First-principles data

- low-cristobalite SiO2(101) with 4.9 single silanol groups per square nanometre, reaction O-H* + SbBr3 → O-SbBr2* + HBr (first ligand exchange), 1.63 nm² slab cell: RPBE//r2SCAN+rVV10 (remark: r2SCAN+rVV10 missed its lab check on barriers; a higher saddle may lie on the way) Ea (relative to the adsorbed state) 1.00 eV, apparent activation energy (TS relative to the separated reactants) 1.11 eV, activation energy of the reverse reaction starting from the adsorbed products 0.45 eV, overall activation energy, largest rise from any state to a later one, with desorption included 1.11 eV